When BiSb$_{5}$Se$_{2}$Te$_{7}$ (Cm, monoclinic) is calculated with r²SCAN+D3(BJ), the mean interlayer distance is 10.27 Å. We ran PBE+D3(BJ) on HfZrAs$_{2}$Br$_{2}$ (P2/m, monoclinic) and found that its mean interlayer distance is 6.220 Å. When W$_{4}$S$_{3}$O$_{5}$ (Cm, monoclinic) is calculated with PBE+D3(BJ), the mean interlayer distance is 5.838 Å. We ran PBE+D3(BJ) on Sn$_{4}$Se$_{5}$S$_{3}$ (Cm, monoclinic) and found that its mean interlayer distance is 5.948 Å. When FeNiCl4 (C2/m) is calculated with rev-vdW-DF2, the mean interlayer distance is 5.724 Å. We ran r²SCAN+D3(BJ) on WMoTe4 (Cm) and found that its mean interlayer distance is 7.078 Å. We ran r²SCAN+D3(BJ) on In3GaSe3S (Cm) and found that its mean interlayer distance is 8.313 Å. When Sn5S9Se (Cm) is calculated with PBE+D3(BJ), the mean interlayer distance is 5.830 Å. We ran PBE+D3(BJ) on W$_{2}$S$_{3}$Se (P2$_{1}$/m, monoclinic) and found that its mean interlayer distance is 6.173 Å. We ran r²SCAN+D3(BJ) on MoW$_{2}$S$_{6}$ (Cm, monoclinic) and found that its mean interlayer distance is 6.165 Å. We ran PBE+D3(BJ) on HfPtS4 (P2/m) and found that its mean interlayer distance is 5.629 Å. When ZrTaS$_{4}$ (P2/m, monoclinic) is calculated with PBE+D3(BJ), the mean interlayer distance is 5.744 Å. We ran PBE+D3(BJ) on MoReSe$_{4}$ (C2/m, monoclinic) and found that its mean interlayer distance is 6.380 Å. We ran PBE+D3(BJ) on Hf3ZrSe8 (P2/m) and found that its mean interlayer distance is 6.070 Å. We ran PBE+D3(BJ) on SnSiS$_{2}$Se$_{2}$ (Pm, monoclinic) and found that its mean interlayer distance is 5.908 Å. When GeBiSbTe4 (P21/m, no. 11) is calculated with rev-vdW-DF2, the mean interlayer distance is 13.72 Å. We ran r²SCAN+D3(BJ) on MoReS$_{3}$Se (Pm, monoclinic) and found that its mean interlayer distance is 6.242 Å. When MoSSe (Pm, monoclinic) is calculated with PBE+D3(BJ), the mean interlayer distance is 6.216 Å. When W$_{2}$MoS$_{3}$Se$_{3}$ (Cm, monoclinic) is calculated with PBE+D3(BJ), the mean interlayer distance is 6.234 Å. We ran PBE+D3(BJ) on SbPO$_{4}$ (P2$_{1}$/m, monoclinic) and found that its mean interlayer distance is 5.025 Å. When BiSb3Te6 (Cm) is calculated with PBE+D3(BJ), the mean interlayer distance is 9.980 Å. We ran PBE+D3(BJ) on Bi3SbSe3Te3 (Pm) and found that its mean interlayer distance is 9.773 Å. We ran PBE+D3(BJ) on NbS2Cl2 (C2/m) and found that its mean interlayer distance is 6.144 Å. We ran r²SCAN+D3(BJ) on In$_{2}$Ga$_{4}$Se$_{3}$S$_{3}$ (Cm, monoclinic) and found that its mean interlayer distance is 8.065 Å. When SnSSe (Cm, monoclinic) is calculated with PBE+D3(BJ), the mean interlayer distance is 5.941 Å. We ran rev-vdW-DF2 on FeCoP$_{2}$S$_{6}$ (C2, monoclinic) and found that its mean interlayer distance is 6.215 Å. We ran PBE+D3(BJ) on WTiMo2Te8 (tungsten titanium molybdenum telluride) (Pm, no. 6) and found that its mean interlayer distance is 13.07 Å. When NbSnS4 (P2/m) is calculated with PBE+D3(BJ), the mean interlayer distance is 5.588 Å. We ran PBE+D3(BJ) on Mo$_{2}$S$_{3}$Se (C2/m, monoclinic) and found that its mean interlayer distance is 6.133 Å. When WReSe$_{4}$ (Cm, monoclinic) is calculated with PBE+D3(BJ), the mean interlayer distance is 6.427 Å. When HfZr2TiSe8 (P2/m) is calculated with r²SCAN+D3(BJ), the mean interlayer distance is 6.136 Å. We ran PBE+D3(BJ) on InGaSe$_{2}$ (Cm, monoclinic) and found that its mean interlayer distance is 8.128 Å.